Calculated properties

- K2Pu3S6 in C2/m: r²SCAN+rVV10 saturation magnetisation μ_0M_s 0.52 T, electron spin polarisation at εF 100 %
- cubic Eu₃AsBr₃ in Pm3̄m, cubic: r²SCAN+rVV10 saturation magnetisation μ_0M_s 1.09 T, electron spin polarisation at εF 100 %
- HfMn2Ni9 in P4/mmm: r2SCAN saturation magnetisation μ_0M_s 0.93 T, electron spin polarisation at εF -9 %
- tetragonal Sr₂RhO₄ in I4₁/acd, tetragonal: r2SCAN saturation magnetisation μ_0M_s 0.12 T, electron spin polarisation at εF -100 %
- monoclinic NiRh₆Ga in C2/m, monoclinic: r2SCAN saturation magnetisation μ_0M_s 0.18 T, electron spin polarisation at εF -6 %
- Ti4CrAl3 in P4/mmm: r2SCAN saturation magnetisation μ_0M_s 0.033 T, electron spin polarisation at εF 42 %
- monoclinic SrEu(CN₂)I₂ in Cm, monoclinic: r2SCAN saturation magnetisation μ_0M_s 0.40 T
- monoclinic K₅U₂Cl₁₂ in C2/m, monoclinic: r²SCAN+U saturation magnetisation μ_0M_s 0.11 T, electron spin polarisation at εF 100 %
- rhombohedral PuHCl₂ in R3m, rhombohedral: r²SCAN+rVV10 saturation magnetisation μ_0M_s 0.70 T
- triclinic EuCr₂(P₂O₇)₂ in P1̄, triclinic: r²SCAN+U saturation magnetisation μ_0M_s 0.61 T, electron spin polarisation at εF 100 %
- orthorhombic RbMoF₆ in Immm, orthorhombic: r²SCAN+U saturation magnetisation μ_0M_s 0.056 T
- tetragonal Co₂PdPt₃ in P4/mmm, tetragonal: r2SCAN saturation magnetisation μ_0M_s 0.79 T, electron spin polarisation at εF -54 %
- Ti8V2Fe in C2/m: r2SCAN saturation magnetisation μ_0M_s 0.049 T, electron spin polarisation at εF 23 %
- BiMoF6 in R-3: r²SCAN+U saturation magnetisation μ_0M_s 0.27 T
- tetragonal Sc₄Mg₃Al in P4/mmm, tetragonal: r2SCAN saturation magnetisation μ_0M_s 0.053 T, electron spin polarisation at εF 16 %
- tetragonal Ni₆IrZn in P4/mmm, tetragonal: r2SCAN saturation magnetisation μ_0M_s 0.61 T, electron spin polarisation at εF -50 %